Computed values

Task: estimate the optB88-vdW//rev-vdW-DF2 result for cyclo[CCH2CH2CHCHCH2CH2CH] adsorbed on Ir(211) precovered with 3.7 O per nm² (1.09 nm² cell) (remark: the same calculation in rev-vdW-DF2 missed its lab check on clean surfaces).
Answer: formation energy (against CH4(g) and H2(g)) 6.45 eV and change in adsorption energy from the clean surface (positive if weaker) 1.04 eV

Task: estimate the HSE06 hybrid DFT result for interstitial carbon near the 4H-SiC(0001)/Al₂O₃ interface (1.7 Å into the amorphous Al2O3 from interface 2, the C face, (000-1), of 4H-SiC against Al2O3, bonded to 1 Al + 2 O at charge 0, bonded to 2 Al + 1 O at charge -4, Fermi level at the VBM of 4H-SiC, against graphite) (remark: one site in one model; includes a wider rearrangement of the stack; not converged with the cell's size; not checked against measurements).
Answer: formation energy (charge 0) 2.32 eV

Task: estimate the RPBE//rev-vdW-DF2 result for the CCCHCH₂CHCCHCH ring adsorbed on Pt(111) (remark: the same calculation in rev-vdW-DF2 missed its lab check).
Answer: formation energy (against CH4(g) and H2(g)) 11.55 eV

Q: What does r2SCAN meta-GGA give for interstitial H in the SiO₂/Si(110) interface region (1.3 Å into a-SiO₂ from interface 1, 2 Si neighbours at q = +1, 1 Si neighbours at q = -1, EF = E_VBM(Si), vs. H₂ molecules) (remark: one site in one model; its depth differs with its charge; not checked against measurements)?
A: The formation energy (charge +1) is 0.64 eV.

Q: What does rev-vdW-DF2 give for HfNBr₃ on Hf/N-terminated HfN(100) (remark: this method missed its lab check)?
A: The formation energy (against Hf(s), HBr(g), NH3(g) and H2(g)) is -8.40 eV.

Q: What does HSE06+D3(BJ) give for an O vacancy near the a-HfO₂/monolayer-MoS₂ interface (molecular O₂ reference state, Fermi level at Ev of the MoS₂ monolayer, site bonded to 3 Hf lying 6.1 Å into amorphous HfO₂ from interface 2) (remark: one site in one model; not converged with the cell's size; a lower structure may be missing; not checked against measurements)?
A: The formation energy (charge +2) is -0.28 eV.

Q: What does HSE06 hybrid DFT give for oxygen vacancy near the interface of silicon (001) with Si₂N₂O (4.5 Å into the amorphous Si₂N₂O from interface 1, site bonded to 2 Si, EF at the VBM of Si, vs. O₂ molecules) (remark: one site in one model; not checked against measurements)?
A: The formation energy (charge 0) is 4.45 eV.

Task: estimate the RPBE//rev-vdW-DF2 result for Me-amd adsorbed on Ru(10-15) precovered with 17.7 Si per nm² (1.69 nm² cell, Me-amd: N,N'-dimethylacetamidinate) (remark: the same calculation in rev-vdW-DF2 missed its lab check on clean surfaces; the surface itself rearranges; the layer rearranges into a lower form than its reference; the layer is metastable).
Answer: formation energy (against CH4(g), NH3(g) and H2(g)) 4.40 eV